Computed values

With PBEsol on HSE06 geometries, we obtain for the (In_Ga + Va_Ga) complex in wurtzite GaN (charge 0, spin 3/2, about Cs symmetry, nucleus: Ga with 4 N at 1.92 to 1.95 Å, 3.88 Å from the atom with the most spin, mean of 2 alike) (remark: the isotropic part lacks core polarization) a gallium-69 contact hyperfine constant of -28.5 MHz and a dipolar hyperfine coupling T(⁶⁹Ga) (A∥ = A_iso + 2T) of -0.60 MHz.